DFT results

Formula	Symmetry	System	Functional	Eb (isolated defects minus complex) for EF = Ev + Eg/2 [eV]	Eb (isolated defects minus complex) for neutral pair from neutral constituents [eV]
monoclinic hafnium oxide	#14	Si-for-Hf substitution paired with an Al-for-Hf substitution (Si_Hf–Al_Hf)	HSE06	0.85	1.00